{"formula": "Pt3 V2 Zn1", "sg": "P4/mmm, No. 123", "xc": "PET-OMat-S (machine-learned potential)", "C44 [GPa]": 101.2, "isotropic Poisson ratio (VRH)": 0.293, "longitudinal wave speed cL in a polycrystal [km s⁻¹]": 4.825, "S-wave velocity of the polycrystalline material [km s⁻¹]": 2.611, "Debye temperature from elastic wave velocities [K]": 356.4}
{"formula": "Ag1 Eu1 Mg2 Si1", "sg": "I4mm, No. 107", "xc": "SevenNet-0 (machine-learned potential)", "C44 [GPa]": 18.60, "isotropic Poisson ratio (VRH)": 0.328, "longitudinal wave speed cL in a polycrystal [km s⁻¹]": 3.817, "S-wave velocity of the polycrystalline material [km s⁻¹]": 1.933, "Debye temperature from elastic wave velocities [K]": 226.7}
{"formula": "C3 Ge13", "sg": "R3m, No. 160", "xc": "PET-MAD-S 1.6 (machine-learned potential)", "C44 [GPa]": 42.87, "isotropic Poisson ratio (VRH)": 0.256, "Vickers hardness (empirical model) [GPa]": 7.648, "longitudinal wave speed cL in a polycrystal [km s⁻¹]": 5.296, "S-wave velocity of the polycrystalline material [km s⁻¹]": 3.034, "Debye temperature from elastic wave velocities [K]": 379.5}
{"formula": "Ga1 Ge1 Sb1 Se1", "sg": "P3m1, No. 156", "xc": "PET-OMat-S+D3(BJ) (machine-learned potential)", "C44 [GPa]": 20.04, "isotropic Poisson ratio (VRH)": 0.235}
{"formula": "YAgO2", "sg": "P63/mmc", "xc": "PET-MAD-S 1.6 (machine-learned potential)", "C44 [GPa]": 13.23, "isotropic Poisson ratio (VRH)": 0.358}
{"formula": "Co1 Mo2 Ru7", "sg": "P3m1, No. 156", "xc": "PET-OMat-S (machine-learned potential)", "C44 [GPa]": 121.1, "isotropic Poisson ratio (VRH)": 0.288, "longitudinal wave speed cL in a polycrystal [km s⁻¹]": 6.145, "S-wave velocity of the polycrystalline material [km s⁻¹]": 3.352, "Debye temperature from elastic wave velocities [K]": 463.2}
{"formula": "BaSrScRuO6", "sg": "F-43m", "xc": "PBEsol", "remark": "not the ground state", "C44 [GPa]": 81.42, "largest local magnetic moment (spin contribution) [μB]": 1.409, "isotropic Poisson ratio (VRH)": 0.261, "longitudinal wave speed cL in a polycrystal [km s⁻¹]": 6.841, "S-wave velocity of the polycrystalline material [km s⁻¹]": 3.890, "Debye temperature from elastic wave velocities [K]": 549.5}
{"formula": "Cd6 S3 Se2 Te1", "sg": "R3m, No. 160", "xc": "MACE-MPA-0 (machine-learned potential)", "C44 [GPa]": 11.84, "isotropic Poisson ratio (VRH)": 0.356, "longitudinal wave speed cL in a polycrystal [km s⁻¹]": 3.471, "S-wave velocity of the polycrystalline material [km s⁻¹]": 1.641, "Debye temperature from elastic wave velocities [K]": 178.4}
{"formula": "MgCu2GeSe4", "sg": "I-42m", "xc": "PET-MAD-S 1.6 (machine-learned potential)", "C44 [GPa]": 32.23, "isotropic Poisson ratio (VRH)": 0.333, "longitudinal wave speed cL in a polycrystal [km s⁻¹]": 4.242, "S-wave velocity of the polycrystalline material [km s⁻¹]": 2.121, "Debye temperature from elastic wave velocities [K]": 250.2}
{"formula": "Ag1 K5 O2 Se1", "sg": "P4/mmm, No. 123", "xc": "PET-MAD-S 1.6 (machine-learned potential)", "C44 [GPa]": 2.69, "isotropic Poisson ratio (VRH)": 0.369, "longitudinal wave speed cL in a polycrystal [km s⁻¹]": 3.689, "S-wave velocity of the polycrystalline material [km s⁻¹]": 1.679, "Debye temperature from elastic wave velocities [K]": 185.2}
{"formula": "P1 Y2", "sg": "P4/nmm, No. 129", "xc": "PET-MAD-S 1.6 (machine-learned potential)", "C44 [GPa]": 53.43, "isotropic Poisson ratio (VRH)": 0.218, "longitudinal wave speed cL in a polycrystal [km s⁻¹]": 5.258, "S-wave velocity of the polycrystalline material [km s⁻¹]": 3.156, "Debye temperature from elastic wave velocities [K]": 361.7}
{"formula": "RbCuF6", "sg": "R-3", "case": "on the lattice of CsCuF6", "xc": "PBEsol", "C44 [GPa]": 3.87, "isotropic Poisson ratio (VRH)": 0.331, "longitudinal wave speed cL in a polycrystal [km s⁻¹]": 1.759, "S-wave velocity of the polycrystalline material [km s⁻¹]": 0.885, "Debye temperature from elastic wave velocities [K]": 115.8}
{"formula": "Cd1 Ge2 S2 Te1", "sg": "P-3m1, No. 164", "xc": "MACE-MPA-0 (machine-learned potential)", "C44 [GPa]": 36.99, "isotropic Poisson ratio (VRH)": 0.309, "longitudinal wave speed cL in a polycrystal [km s⁻¹]": 4.253, "S-wave velocity of the polycrystalline material [km s⁻¹]": 2.235, "Debye temperature from elastic wave velocities [K]": 262.4}
{"formula": "Ti2Sn", "sg": "P63/mmc", "xc": "MACE-MPA-0 (machine-learned potential)", "C44 [GPa]": 54.21, "isotropic Poisson ratio (VRH)": 0.294, "longitudinal wave speed cL in a polycrystal [km s⁻¹]": 5.873, "S-wave velocity of the polycrystalline material [km s⁻¹]": 3.170, "Debye temperature from elastic wave velocities [K]": 400.6}
{"formula": "O1 Zr3", "sg": "P6322, No. 182", "xc": "SevenNet-0 (machine-learned potential)", "C44 [GPa]": 35.10, "isotropic Poisson ratio (VRH)": 0.364, "longitudinal wave speed cL in a polycrystal [km s⁻¹]": 4.656, "S-wave velocity of the polycrystalline material [km s⁻¹]": 2.155, "Debye temperature from elastic wave velocities [K]": 274.4}
{"formula": "B6 Bi1", "sg": "R-3m, No. 166", "xc": "PET-OMAD-S (machine-learned potential)", "C44 [GPa]": 107.4, "isotropic Poisson ratio (VRH)": 0.202, "longitudinal wave speed cL in a polycrystal [km s⁻¹]": 7.026, "S-wave velocity of the polycrystalline material [km s⁻¹]": 4.295, "Debye temperature from elastic wave velocities [K]": 643.2}